With LDA, we obtain for Mg2SnHgO4 (space group R3m) (remark: doubtful: it includes the strain energy of another functional's geometry) a formation energy of -1.89 eV per atom.
With PBEsol, we obtain for InAlPAs (space group R3m) (+1% biaxial strain in the (10-10) plane) a strain normal to the (10-10) plane of -0.729 %.
With PBE+U, we obtain for BaNiGaF7 (space group C2/c) a formation energy of -3.13 eV per atom.
Calculations on PbCdSSe (space group P3m1) (+1% uniaxial strain along [11-20], other dimensions held) with PET-MAD-S 1.6 (machine-learned potential) yield an energy relative to the unstrained cell of 0.657 meV/atom and a uniaxial stress, positive in tension of 0.856 GPa.
Calculations on Ge3TiO8 (space group C2/m) (on the lattice of Ge3SiO8) with r²SCAN yield a mean distance to the nearest neighbour of 1.849 Å and a mean distance from the Ti site to its 6 nearest neighbours of 1.905 Å.
Calculations on ordered MgSe0.4Te0.6 (space group C2/m) (+3.38% shear strain between [100] and [010]) with PBE yield a mean distance to the nearest neighbour of 2.798 Å, a shortest distance from Mg to its first shell of neighbours of 2.719 Å and a longest distance from Mg to its first shell of neighbours of 3.059 Å.
Calculations on ordered Ge0.5Si2.5N4 (space group Pm) (+0.75% biaxial strain in the (001) plane) with PET-OMAD-S (machine-learned potential) yield a volume of 10.9 Å³ per atom.
Calculations on CdSiN2 (space group R3m) with PBE+D3(BJ) yield a density of 5.733 g/cm³, a mean distance to the nearest neighbour of 1.834 Å, a lattice constant a of 3.133 Å, a lattice constant c of 17.22 Å and a mean distance from the Cd site to its 4 nearest neighbours of 2.193 Å.
With GFN1-xTB (tight binding), we obtain for CoNi3GeSi3 (space group Pm) (+1% biaxial strain in the (001) plane) (remark: doubtful: it relaxed to a cell whose proportions differ from the given one's by over 8%) a volume of 13.3 Å³ per atom.
With revPBE, we obtain for Ta2RuNiSi2 (space group R-3m) (remark: doubtful) a density of states within about 0.2 eV of the Fermi level of 0.237 states/eV per atom.
Calculations on rutile hafnium dioxide (space group P42/mnm) with SevenNet-l3i5+D3(BJ) (machine-learned potential) yield an energy relative to the P21/c structure of 39.62 meV/atom.
Calculations on CuSnAl2S5 (space group P3m1) (at 8 GPa) with LDA yield a density of states within about 0.2 eV of the Fermi level of 0.329 states/eV per atom.